crystal	symmetry	system	theory	remark	isotropic component of the aluminum-27 hyperfine interaction [MHz]	axial part b of the aluminum-27 hyperfine interaction (A∥ = A<sub>iso</sub> + 2b) [MHz]
wurtzite AlN	P63mc	Hf on Al's site next to interstitial H, charge -1, spin 1/2, about C1 symmetry, nucleus: Al with 4 N at 1.87 to 1.92 Å, 2.97 Å from the atom with the most spin	PBEsol on HSE06 geometries	the isotropic part lacks core polarization	23.8	6.91
sapphire (Al<sub>2</sub>O<sub>3</sub>)	-	Be<sub>Al</sub> defect, charge 0, spin 1/2, about C1 symmetry, nucleus: Al with 6 O at 1.85 to 1.97 Å, 3.35 Å from the atom with the most spin	DD-PBE0 on HSE06 geometries	the isotropic part lacks core polarization	-4.18	0.46